Calculated properties

## (111)-oriented SrTiO3/CaTiO3 perovskite superlattice, 2/2 cation-layer stacking, stress-free
DFT (LDA) results
remark: not checked against measurements
energy relative to 0.5 perovskite SrTiO3 + 0.5 perovskite CaTiO3: 66.4 meV per formula unit